Crystal  Symmetry  System  Functional  Remark  Result
In6PAs2Sb3  Cm  neutral As interstitial, 24-atom cell, from the pure elements  optB86b-vdW  doubtful: it includes the strain energy of another functional's geometry  ΔE_f 2.0 eV
VRuCoSi3  R3m  neutral V interstitial, 24-atom cell  DFT-HSE06  -  density of states within about 0.4 eV of the Fermi energy 0.311 states/eV per atom
(110) Sn4AuSb2 surface  C2/m  thickness t = 7.9 Å  DFT-r2SCAN  -  E_surf 0.2 J/m^2
YSc2Al  P4mm  -  DFT-r2SCAN  -  a-axis lattice constant 3.368 Å; lattice parameter c 8.588 Å; density ρ 3.508 g/cc; mean nearest-neighbour (NN) spacing 3.082 Å; shortest interatomic contact 2.963 Å